Computed values

formula & case & functional & remark & computed E$_{g}$(strained) − E$_{g}$(unstrained) for the dopant-induced lattice strain alone [eV] \\
\hline
GaSb (space group F-43m) doped with Ge to 1.1×10²¹ cm⁻³ (6.25% substitution of Sb) & periodic impurities in the neutral charge state, lattice vectors from r2SCAN+rVV10 before doping & r2SCAN & not checked against measurements & 0.108 \\